Simulation summary

Compound, Symmetry, Method, Result
ZnNaRbS2, C2/c, r2SCAN+rVV10 shifted to the HSE06 gap, static index of refraction (electronic only) 1.97; optical dielectric constant 3.89; refractive index at 589 nm 2.04; optical anisotropy Δn in the long-wavelength limit 0.081; refractive-index anisotropy at 589 nm 0.087; Abbe no. 19
ZnGa2Te3Se, P1, r2SCAN+rVV10 shifted to the HSE06 gap, static index of refraction (electronic only) 2.90; optical dielectric constant 8.41; refractive index at 589 nm 3.38; optical anisotropy Δn in the long-wavelength limit 0.076; refractive-index anisotropy at 589 nm 0.258; absorption threshold for vertical transitions at α = 1 μm⁻¹ 2.10 eV
GaSe2, P-1, r2SCAN+rVV10 shifted to the HSE06 gap, static index of refraction (electronic only) 2.62; optical dielectric constant 6.85; refractive index at 589 nm 2.79; optical anisotropy Δn in the long-wavelength limit 0.319; refractive-index anisotropy at 589 nm 0.464; absorption threshold for vertical transitions at α = 1 μm⁻¹ 1.58 eV
C32H24Br4N8O10Zn, P-1, r2SCAN+rVV10 shifted to the HSE06 gap, static index of refraction (electronic only) 1.86; optical dielectric constant 3.45; refractive index at 589 nm 1.93; optical anisotropy Δn in the long-wavelength limit 0.462; refractive-index anisotropy at 589 nm 0.553; Abbe no. 15
CuC10N3H9Cl2, C2, r2SCAN+rVV10 shifted to the HSE06 gap, static index of refraction (electronic only) 1.86; optical dielectric constant 3.44; refractive index at 589 nm 1.93; optical anisotropy Δn in the long-wavelength limit 0.427; refractive-index anisotropy at 589 nm 0.481; absorption threshold for vertical transitions at α = 1 μm⁻¹ 2.41 eV
Sr2Ra2Sb2O, I4/mmm, r2SCAN+rVV10 shifted to the HSE06 gap, static index of refraction (electronic only) 2.76; optical dielectric constant 7.62; refractive index at 589 nm 3.15; optical anisotropy Δn in the long-wavelength limit 0.146; refractive-index anisotropy at 589 nm 0.029; absorption threshold for vertical transitions at α = 1 μm⁻¹ 1.12 eV
Ba3ZnNb2O9 (barium zinc niobate), P-3m1, r2SCAN shifted to the HSE06 gap, static index of refraction (electronic only) 2.13; optical dielectric constant 4.54; refractive index at 589 nm 2.19; optical anisotropy Δn in the long-wavelength limit 0.019; refractive-index anisotropy at 589 nm 0.022; Abbe no. 29
V2PtBaO8, C2/m, r2SCAN shifted to the HSE06 gap, static index of refraction (electronic only) 2.12; optical dielectric constant 4.48; refractive index at 589 nm 2.20; optical anisotropy Δn in the long-wavelength limit 0.049; refractive-index anisotropy at 589 nm 0.059; Abbe no. 17
ThCe3Na3S8, R-3m, r2SCAN+rVV10 shifted to the HSE06 gap, static index of refraction (electronic only) 2.08; optical dielectric constant 4.31; refractive index at 589 nm 2.14; optical anisotropy Δn in the long-wavelength limit 0.141; refractive-index anisotropy at 589 nm 0.160; Abbe no. 23
PaZn2I8, C2/m, r2SCAN+rVV10 shifted to the HSE06 gap, static index of refraction (electronic only) 1.83; optical dielectric constant 3.37; refractive index at 589 nm 1.88; optical anisotropy Δn in the long-wavelength limit 0.052; refractive-index anisotropy at 589 nm 0.060; Abbe no. 27
Y2Ba3O6, Pbam, r2SCAN shifted to the HSE06 gap, static index of refraction (electronic only) 1.94; optical dielectric constant 3.78; refractive index at 589 nm 1.98; optical anisotropy Δn in the long-wavelength limit 0.024; refractive-index anisotropy at 589 nm 0.027; Abbe no. 35
RuCs2Cl2F4, Fmmm, r2SCAN shifted to the HSE06 gap, static index of refraction (electronic only) 1.68; optical dielectric constant 2.82; refractive index at 589 nm 1.71; optical anisotropy Δn in the long-wavelength limit 0.172; refractive-index anisotropy at 589 nm 0.203; absorption threshold for vertical transitions at α = 1 μm⁻¹ 3.61 eV
VHg3S2F6, C2/m, r2SCAN+U+rVV10 shifted to the HSE06 gap, static index of refraction (electronic only) 1.98; optical dielectric constant 3.92; refractive index at 589 nm 2.03; optical anisotropy Δn in the long-wavelength limit 0.177; refractive-index anisotropy at 589 nm 0.196; Abbe no. 28
Cu2C5NH4SCl, Pc, r2SCAN shifted to the HSE06 gap, static index of refraction (electronic only) 2.04; optical dielectric constant 4.16; refractive index at 589 nm 2.16; optical anisotropy Δn in the long-wavelength limit 0.360; refractive-index anisotropy at 589 nm 0.468; Abbe no. 8.9
InRaIO6, P312, r2SCAN shifted to the HSE06 gap, static index of refraction (electronic only) 1.79; optical dielectric constant 3.20; refractive index at 589 nm 1.82; optical anisotropy Δn in the long-wavelength limit 0.021; refractive-index anisotropy at 589 nm 0.022; Abbe no. 41
VPbK2Cl6, P-1, r2SCAN+U+rVV10 shifted to the HSE06 gap, static index of refraction (electronic only) 1.81; optical dielectric constant 3.28; refractive index at 589 nm 1.85; optical anisotropy Δn in the long-wavelength limit 0.027; refractive-index anisotropy at 589 nm 0.028; Abbe no. 25